{"compound": "SrCoO2F", "space_group": "P21/c, monoclinic", "system": "ISPIN = 1", "method": "r²SCAN+U", "heat of formation [eV/atom]": -2.52}
{"compound": "BaSiBi", "space_group": "C2/m, monoclinic", "method": "DFT-r2SCAN", "heat of formation [eV/atom]": -0.55}
{"compound": "AgCuGa2Se4", "space_group": "I-4", "method": "DFT-r2SCAN", "heat of formation [eV/atom]": -0.55}
{"compound": "AgBi2GaO5", "space_group": "Pcca", "method": "r²SCAN+rVV10", "heat of formation [eV/atom]": -1.25}
{"compound": "Ag3Ga2P3", "space_group": "P-4m2", "method": "r²SCAN+rVV10", "heat of formation [eV/atom]": -0.03}
{"compound": "Nb4Si3", "space_group": "C2/c, monoclinic", "method": "DFT-r2SCAN", "heat of formation [eV/atom]": -0.68}
{"compound": "LiFeAsO4", "space_group": "Fdd2, orthorhombic", "method": "r²SCAN+U", "heat of formation [eV/atom]": -1.72}
{"compound": "BiSb2S5", "space_group": "P-1, triclinic", "method": "r²SCAN+rVV10", "heat of formation [eV/atom]": -0.32}
{"compound": "nickeline (NiAs)", "space_group": "P63/mmc, hexagonal", "method": "DFT-r2SCAN", "heat of formation [eV/atom]": -0.29, "experiment": "formation enthalpy = -72 kJ/mol (hexagonal, 298 K)"}
{"compound": "CoNbF6", "space_group": "P-1, triclinic", "method": "r²SCAN+U", "heat of formation [eV/atom]": -2.90}
{"compound": "Ir3O5", "space_group": "Pmn21, orthorhombic", "method": "DFT-r2SCAN", "heat of formation [eV/atom]": -0.71}
{"compound": "Ba2ZnIrO6", "space_group": "R-3m, rhombohedral", "method": "DFT-r2SCAN", "heat of formation [eV/atom]": -1.99}
{"compound": "SnGe7P16", "space_group": "Pm, monoclinic", "method": "DFT-r2SCAN", "heat of formation [eV/atom]": 0.00}
{"compound": "PdHfO4", "space_group": "Pca21, orthorhombic", "method": "DFT-r2SCAN", "heat of formation [eV/atom]": -2.09}
{"compound": "ZnFeO2", "space_group": "Cm, monoclinic", "method": "r²SCAN+U", "heat of formation [eV/atom]": -1.53}
{"compound": "Y2Ga11O4", "space_group": "R-3m, rhombohedral", "method": "DFT-r2SCAN", "heat of formation [eV/atom]": -1.23}
{"compound": "Cu3Sb2", "space_group": "P3, trigonal", "system": "ISPIN = 1", "method": "r²SCAN+rVV10", "heat of formation [eV/atom]": 0.07}
{"compound": "Sr2Y2O5", "space_group": "C2/m, monoclinic", "method": "DFT-r2SCAN", "heat of formation [eV/atom]": -3.42}
{"compound": "SnV2O5", "space_group": "Cmcm, orthorhombic", "method": "r²SCAN+U+rVV10", "heat of formation [eV/atom]": -2.27}
{"compound": "Cu3Sn2", "space_group": "P-6m2, hexagonal", "method": "DFT-r2SCAN", "heat of formation [eV/atom]": 0.13}
{"compound": "Rb4MgTi4Te9", "space_group": "R3m", "method": "DFT-r2SCAN", "heat of formation [eV/atom]": -1.01}
{"compound": "Sc2ZrFe2Ru4Sb3", "space_group": "I4/mmm, tetragonal", "method": "DFT-PBEsol", "heat of formation [eV/atom]": -0.46}
{"compound": "Nd2PdPb", "space_group": "Pnma, orthorhombic", "method": "DFT-r2SCAN", "heat of formation [eV/atom]": -0.78}
{"compound": "LaRuSi", "space_group": "P4/nmm", "method": "r²SCAN+rVV10", "heat of formation [eV/atom]": -0.84}